We ran r2SCAN0 on a neutral Zn-on-Te antisite in Cd2ZnS2Te [Cm] (36-atom cell) and found that its calculated widest gap in the density of states around E_F is 2.000 eV and its calculated energy gap between occupied and unoccupied states is 2.000 eV.
When CoBaSeSO8 [Cm] is calculated with PBEsol, the mean atomic volume is 14.2 Å3/atom.
When Cd substituting for Mg (site 2 of 3) in BaCa2Mg9 [C2/m] (1 in 27) is calculated with r2SCAN, the lattice constant a is 10.86 Å, the unit cell dimension b is 6.272 Å, the lattice parameter c is 10.71 Å, the mean distance between the dopant and its 6 nearest neighbours is 3.090 Å and the ΔV_atom/V_atom is -0.528 %.
We ran PBEsol on Sn substituting for Si (Sn_{Si}) (next to 2 Ge and 2 Si) in GeSi2 [P2/m] (1 in 16) and found that its ΔE_sub is 0.57 eV.
We ran HSE06 on a (10-10)-oriented Al2Ag3Au3 surface [P-62m] (18.8 Å film) and found that its calculated VBM–CBM gap is 0.00 eV.
When As substituting for S (As_{S}) (site 2 of 3) in a sheet of MoWS3Se (8.33% As) is calculated with PBEsol (remark: doubtful), the WF is 5.47 eV.
When Ga2Pt2Ba [P4/nmm] is calculated with r2SCAN, the lattice constant a is 4.494 Å, the lattice parameter c is 10.41 Å, the crystal density is 10.53 g/cm^3, the ⟨d_NN⟩ is 2.745 Å and the minimum interatomic distance is 2.563 Å.
When a (101) film of LaPd4In2 (about 9 Å thick (on the ordered crystal's own axes), with Cd for the outermost In) is calculated with HSE06, the calculated VBM–CBM gap is 0.00 eV.
When a slab cut parallel to the (10-10) plane of In2MgAs2 (about 10 Å thick (on the ordered crystal's own axes)) is calculated with HSE06, the WF is 5.07 eV.
We ran r2SCAN on a (110)-oriented W5V3 surface [P4/mmm] (4.4 Å film) and found that its average DOS within approximately ±0.2 eV of the Fermi level is 1.349 states/eV per atom.
When LaPSe [Pnma] is calculated with PET-OMAD-S (machine-learned potential), the ΔH_f is -1.42 eV atom⁻¹.
We ran HSE06 on a (11-20)-oriented IrScBaO6 surface [P312] (10.6 Å film) and found that its calculated VBM–CBM gap is 1.91 eV.